{"compound": "trigonal H2 N1 Ti8", "space_group": "P-3m1", "method": "r2SCAN", "remark": "the magnetic order is undecided", "maximum on-site magnetic moment [μ_B]": 0.14, "J_s [T]": 0.04, "magnitude of the spin polarization at the Fermi level [%]": 10, "energy of the lowest non-ferromagnetic order relative to the ferromagnetic state [meV per magnetic atom]": 3}
{"compound": "Mn2Fe5Al", "space_group": "P4/mmm", "method": "r2SCAN", "maximum on-site magnetic moment [μ_B]": 3.71, "J_s [T]": 1.30, "magnitude of the spin polarization at the Fermi level [%]": 61}
{"compound": "Tb2FeCo2", "space_group": "Immm", "method": "r2SCAN", "remark": "4f moments left out", "maximum on-site magnetic moment [μ_B]": 2.76, "J_s [T]": 0.00, "magnitude of the spin polarization at the Fermi level [%]": 0.00, "energy of the lowest non-ferromagnetic order relative to the ferromagnetic state [meV per magnetic atom]": -44}
{"compound": "tetragonal Co1 Zr2", "space_group": "I4/mcm", "method": "r2SCAN", "maximum on-site magnetic moment [μ_B]": 0.87, "J_s [T]": 0.00, "magnitude of the spin polarization at the Fermi level [%]": 0.00, "energy of the lowest non-ferromagnetic order relative to the ferromagnetic state [meV per magnetic atom]": -20}
{"compound": "orthorhombic Ga1 Ti4 Zn3", "space_group": "Pmmm", "method": "r2SCAN", "maximum on-site magnetic moment [μ_B]": 0.82, "J_s [T]": 0.00, "magnitude of the spin polarization at the Fermi level [%]": 0.00, "energy of the lowest non-ferromagnetic order relative to the ferromagnetic state [meV per magnetic atom]": -8}
{"compound": "Lu2CoAl3", "space_group": "P63/mmc", "method": "r2SCAN", "maximum on-site magnetic moment [μ_B]": 1.11, "J_s [T]": 0.00, "magnitude of the spin polarization at the Fermi level [%]": 0.00, "energy of the lowest non-ferromagnetic order relative to the ferromagnetic state [meV per magnetic atom]": -21}
{"compound": "CrTi2F9", "space_group": "Cm", "method": "r2SCAN+U", "maximum on-site magnetic moment [μ_B]": 2.37, "J_s [T]": 0.07, "energy of the lowest non-ferromagnetic order relative to the ferromagnetic state [meV per magnetic atom]": 5}
{"compound": "Ba3Ti3O8", "space_group": "Cmmm", "method": "r2SCAN", "remark": "the magnetic order is undecided", "maximum on-site magnetic moment [μ_B]": 0.19, "J_s [T]": 0.03, "magnitude of the spin polarization at the Fermi level [%]": 68, "energy of the lowest non-ferromagnetic order relative to the ferromagnetic state [meV per magnetic atom]": 2}
{"compound": "triclinic Fe3 H4 Li12 Mg1 O32 P8", "space_group": "P-1", "method": "r2SCAN+U", "remark": "the magnetic order is undecided", "maximum on-site magnetic moment [μ_B]": 3.46, "J_s [T]": 0.08, "energy of the lowest non-ferromagnetic order relative to the ferromagnetic state [meV per magnetic atom]": -1}
{"compound": "AlV4Te8", "space_group": "F-43m", "method": "r2SCAN+rVV10", "maximum on-site magnetic moment [μ_B]": 1.93, "J_s [T]": 0.24, "energy of the lowest non-ferromagnetic order relative to the ferromagnetic state [meV per magnetic atom]": 9}
{"compound": "cubic O7 V2 Y2", "space_group": "Fd-3m", "method": "r2SCAN", "maximum on-site magnetic moment [μ_B]": 0.84, "J_s [T]": 0.19, "magnitude of the spin polarization at the Fermi level [%]": 100, "energy of the lowest non-ferromagnetic order relative to the ferromagnetic state [meV per magnetic atom]": 9}
{"compound": "triclinic Al7 O48 Ru1 Y24", "space_group": "P1", "method": "r2SCAN", "maximum on-site magnetic moment [μ_B]": 1.48, "J_s [T]": 0.03}
{"compound": "monoclinic O9 Ti2 V4", "space_group": "C2/c", "method": "r2SCAN+U+rVV10", "remark": "the magnetic order is undecided", "maximum on-site magnetic moment [μ_B]": 1.93, "J_s [T]": 0.00}
{"compound": "triclinic Fe1 In7 O28 V8", "space_group": "P1", "method": "r2SCAN+U", "remark": "the magnetic order is undecided", "maximum on-site magnetic moment [μ_B]": 3.45, "J_s [T]": 0.22, "energy of the lowest non-ferromagnetic order relative to the ferromagnetic state [meV per magnetic atom]": 0.0}
{"compound": "PuNbO4", "space_group": "C2/c", "method": "r2SCAN", "maximum on-site magnetic moment [μ_B]": 4.41, "J_s [T]": 0.00, "energy of the lowest non-ferromagnetic order relative to the ferromagnetic state [meV per magnetic atom]": -2}
{"compound": "GdCuSi", "space_group": "P63/mmc", "method": "r2SCAN", "remark": "the magnetic order is undecided", "maximum on-site magnetic moment [μ_B]": 7.08, "J_s [T]": 1.45, "magnitude of the spin polarization at the Fermi level [%]": 66, "energy of the lowest non-ferromagnetic order relative to the ferromagnetic state [meV per magnetic atom]": 5, "experiment": "GdCuSi (AlB2 type, P6/mmm): saturation moment per atom = 2.3 μB"}
{"compound": "orthorhombic Co1 Cr1 P1", "space_group": "Pnma", "method": "r2SCAN", "remark": "the magnetic order is undecided", "maximum on-site magnetic moment [μ_B]": 2.87, "J_s [T]": 0.48, "magnitude of the spin polarization at the Fermi level [%]": 6, "energy of the lowest non-ferromagnetic order relative to the ferromagnetic state [meV per magnetic atom]": -69}
{"compound": "MgCo16Ru47", "space_group": "Cm", "method": "r2SCAN", "maximum on-site magnetic moment [μ_B]": 1.39, "J_s [T]": 0.01, "magnitude of the spin polarization at the Fermi level [%]": 0.00}
{"compound": "rhombohedral Nb3 O24 P6 W1", "space_group": "R3", "method": "r2SCAN", "maximum on-site magnetic moment [μ_B]": 1.04, "J_s [T]": 0.07, "energy of the lowest non-ferromagnetic order relative to the ferromagnetic state [meV per magnetic atom]": 23}
{"compound": "monoclinic Cd15 O8 Re1 Te8", "space_group": "C2", "method": "r2SCANh", "maximum on-site magnetic moment [μ_B]": 0.76, "J_s [T]": 0.03}
{"compound": "triclinic Ba3 F32 La8 Sb1", "space_group": "P1", "method": "PBE0", "remark": "the magnetic order is undecided", "maximum on-site magnetic moment [μ_B]": 0.15, "J_s [T]": 0.02}
{"compound": "orthorhombic Co2 Dy3 In2", "space_group": "Cmmm", "method": "r2SCAN", "remark": "4f moments left out", "maximum on-site magnetic moment [μ_B]": 1.48, "J_s [T]": 0.00, "magnitude of the spin polarization at the Fermi level [%]": 0.00, "energy of the lowest non-ferromagnetic order relative to the ferromagnetic state [meV per magnetic atom]": -201}
{"compound": "orthorhombic Pt5 V1", "space_group": "Cmmm", "method": "OFR2", "maximum on-site magnetic moment [μ_B]": 0.98, "J_s [T]": 0.00, "magnitude of the spin polarization at the Fermi level [%]": 0.00}
{"compound": "tetragonal O1 Sc3 Zr1", "space_group": "P4/mmm", "method": "r2SCAN", "maximum on-site magnetic moment [μ_B]": 1.02, "J_s [T]": 0.00, "magnitude of the spin polarization at the Fermi level [%]": 0.00, "energy of the lowest non-ferromagnetic order relative to the ferromagnetic state [meV per magnetic atom]": -35}